Calculated properties

MgAgAs-type ScAuSn(110), film 6.9 angstroms in thickness by SevenNet-l3i5 (machine-learned potential) → surface formation energy 0.78 J/m^2
β-NiH(001), film 9.3 angstroms in thickness by BLYP → surface formation energy 0.96 J/m^2
fct FePt(110), film 7.6 angstroms in thickness by PBEsol → surface formation energy 2.60 J/m^2
NiSnAs₂(112̄0) (R3m, No. 160), film 8.0 angstroms in thickness by PET-OMat-S (machine-learned potential) → surface formation energy 0.24 J/m^2